DFT results

wurtzite GaN (P63mc), Be-Sn pair (Be_{Ga}–Sn_{Ga}); DFT-HSE06 (remark: shallow levels aren't counted); stable charge state for all Fermi levels in the gap: 0 e
wurtzite ZnO (P63mc), Cl-In pair (Cl_{O}–In_{Zn}); DFT-HSE06 (remark: shallow levels aren't counted); stable charge state for all Fermi levels in the gap: 2 e